Task: estimate the r2SCAN result for NaCl-type terbium monosulfide.
Answer: mean Bader basin volume (Tb) 16.8 Å³ and mean Bader basin volume (S) 25.7 Å³

Task: estimate the r2SCAN result for Y8IrAg2 in C2/m.
Answer: mean Bader basin volume (Y) 21.4 Å³, mean Bader basin volume (Ir) 46.0 Å³ and mean Bader basin volume (Ag) 40.9 Å³

Q: What does r2SCAN give for rhombohedral Zr-Rh-Sn compound Zr2Rh3Sn2 in No. 160?
A: The mean Bader basin volume (Zr) is 14.0 Å³, the mean Bader basin volume (Rh) is 20.3 Å³ and the mean Bader basin volume (Sn) is 20.9 Å³.

Q: What does r2SCAN+rVV10 give for orthorhombic tin telluride (Sn2Te3) in No. 62?
A: The mean Bader basin volume (Sn) is 26.3 Å³ and the mean Bader basin volume (Te) is 38.3 Å³.

Task: estimate the r2SCAN result for La6CoRh2Pt in R3.
Answer: mean Bader basin volume (La) 28.5 Å³, mean Bader basin volume (Co) 25.9 Å³, mean Bader basin volume (Rh) 31.3 Å³ and mean Bader basin volume (Pt) 33.5 Å³

Task: estimate the r2SCAN result for orthorhombic Ca-Pd-Ga-Al compound Ca2Pd2GaAl in No. 72.
Answer: mean Bader basin volume (Ca) 15.5 Å³, mean Bader basin volume (Pd) 35.1 Å³, mean Bader basin volume (Ga) 17.2 Å³ and mean Bader basin volume (Al) 9.8 Å³

Q: What does r2SCAN give for rhombohedral silicon(IV) oxide in No. 148?
A: The mean Bader basin volume (Si) is 2.7 Å³ and the mean Bader basin volume (O) is 18.5 Å³.

Task: estimate the r2SCAN result for rhombohedral indium trifluoride in No. 167.
Answer: mean Bader basin volume (In) 11.1 Å³ and mean Bader basin volume (F) 15.9 Å³

Q: What does r2SCAN give for Ca2Ir3Ga9 in C2/c?
A: The mean Bader basin volume (Ca) is 12.9 Å³, the mean Bader basin volume (Ir) is 23.3 Å³ and the mean Bader basin volume (Ga) is 15.5 Å³.

Task: estimate the r2SCAN result for hexagonal Hf-Al compound Hf2Al in No. 194.
Answer: mean Bader basin volume (Hf) 19.0 Å³ and mean Bader basin volume (Al) 21.2 Å³

Task: estimate the r2SCAN result for HfTaV4 in F-43m.
Answer: mean Bader basin volume (Hf) 15.1 Å³, mean Bader basin volume (Ta) 20.2 Å³ and mean Bader basin volume (V) 14.5 Å³

Task: estimate the r2SCAN result for Sc2Ru2Ga in P4/mbm.
Answer: mean Bader basin volume (Sc) 11.0 Å³, mean Bader basin volume (Ru) 23.0 Å³ and mean Bader basin volume (Ga) 18.0 Å³